compound; case; method; remark; ¹¹⁵In quadrupolar coupling constant C_Q [MHz]; η_Q
glassy InGaZnO₄; "In atom (bonded to 6 O; to 5 O without the defect; 3.97 Å from the defect) at interstitial H (charge +1; as a hydroxyl; nearest metals In at 2.3 Å, Ga at 2.4 Å, In at 2.5 Å, Ga at 2.6 Å and Ga at 2.9 Å)"; DFT-r2SCAN; "such values missed their lab check, which had only other elements; a learned potential made the glass; the sign means little, as η is near 1"; 257; 0.99